Computed values

With DFT-HSE06, we obtain for Cd4SSe3 (space group R3m) a calculated E_gap of 1.54 eV. Calculations on CaZrN2 (space group R-3m, no. 166) (at 1.5 GPa) with LC-ωPBE yield a calculated E_gap of 6.29 eV.